low-cristobalite SiO2(101) (single-silanol coverage: 4.9 nm⁻²), band of the bend of OH bonded to Si (mixed with the Si-O stretch of OH bonded to Si; motion of the slab's own bonds; the lower in wavenumber of 2 such; one mode per cell) at the reacting site before the step O-SiMe3* + [AlMe2(OiPr)]2 → O-Al2Me3(OiPr)2* + SiMe4 (earlier: SiMe3(NMe2) binds at O-H and loses NMe2 as HNMe2), in-plane cell area of 1.6 nm²; DFT (PBEsol) (remark: not checked against measurements; rough, from few k-points); IIR per cell (in-plane, x + y) 58 km/mol
Si(100)-(2×1):H with one H bonded to each Si of every dimer, band of the antisymmetric C-H stretch of CH3 bonded to N (the lower in wavenumber of 2 such; 2 modes per cell) at the reacting site after the step Si-H* + Mo(NtBu)2(NMe2)2 → Si-Mo(NtBu)2(NMe2)* + HNMe2, in-plane cell area of 1.2 nm²; DFT (PBEsol) (remark: not checked against measurements; the product may have lower forms); infrared intensity I⊥ (per cell, field perpendicular to the surface plane) 11 km/mol